* ZnAl2S4 (space group Fd-3m), neutral Al vacancy, 28-atom cell: r²SCAN mean radial shift ⟨Δr⟩ of the defect's first neighbours (negative if inward) 0.099 Å, largest displacement magnitude among host-lattice atoms 0.205 Å
* Sn3CGe2 (11-20) (space group P3m1), film thickness 4.1 Å: LDA (remark: doubtful: it includes the strain energy of another functional's geometry) surface energy γ 0.61 J/m²
* B2NP (11-20) (space group P3m1), film thickness 5.8 Å: GGA-PBEsol ionization energy 5.30 eV
* gallium indium arsenide (GaInAs2) (space group P3m1), cadmium substitutional on indium (Cd_In) (site 1 of 2), 1 out of 8: PBE+D3 (remark: doubtful: it includes the strain energy of another functional's geometry) ΔE_sub 0.40 eV
* Sr3La4 intermetallic (space group Cm): MS2 calculated energy band gap 0.00 eV
* Bi2Te2S (space group R-3m), atomically thin sheet, layer count 2: PET-OMAD-S+D3(BJ) (machine-learned potential) (remark: without LO-TO splitting) highest optical phonon frequency at Γ 260 cm⁻¹
* aluminum gallium magnesium oxide (AlGaMgO4) (space group R3m), (11-20) face, film thickness 7.9 Å: GGA-PBEsol electron affinity 3.31 eV
* scandium aluminum nitride (Sc2AlN3) (space group Immm), (001) face, film thickness 9.2 Å: LDA ionization energy 3.63 eV
* Sn4Si4C5Ge3 (space group Pm), phosphorus substitutional on carbon (P_C) (next to 3 Si), P doping level: 20%: rev-vdW-DF2 mean density of states in a window of roughly ±0.4 eV centred on E_F 0.229 states/eV per atom
* 1T-hafnium diselenide (space group P-3m1), atomically thin sheet, 1L: LDA electron affinity 5.27 eV
* ZnSnO3 (zinc metastannate) (space group C2/m): r²SCAN effective mass of electrons 0.27 mₑ
* Hf2GeN2O3 (space group Cmc21): LDA (remark: doubtful: it includes the strain energy of another functional's geometry) ΔE_mix vs. Cmcm Hf3N2O3 and Cmcm Ge3N2O3 78.39 meV atom⁻¹